First-principles data

According to r2SCAN+rVV10, a 2D sheet of Sn₄Ge₄Se₅Te₃ (Pm, No. 6) (1L) has a formation energy of -0.17 eV/atom.
At the r2SCAN+D3(BJ) level, a sheet of HfTe2 (R-3m) (3 layers) shows a calculated band gap of 0.00 eV.
At the r2SCAN level, the (110) surface of InSn2Se4 (I-42d) (10.4 Å film) shows a mean distance to the nearest neighbour of 2.673 Å, a distance between the film's outermost nuclei of 9.531 Å and a shortest distance between two atoms of 2.604 Å.
At the TASK level, Bi on the Se site (BiSe) (site 3 of 4) in Ga₈Te₃Se₄S (P1, No. 1) (1-in-8 replacement) (remark: doubtful: the moment doesn't fit the electron count, so bands are partly filled on this k-mesh) shows a net spin moment of the cell of 0.556 μB and a largest spin moment on one atom of 0.172 μB.